We ran HISS on C6H6IAs [P2_1/m, monoclinic] and found that its mean electron effective mass is 1.29 electron masses. When CsPCl6 [F-43m] is calculated with r2SCAN meta-GGA, the mean electron effective mass is 0.86 electron masses.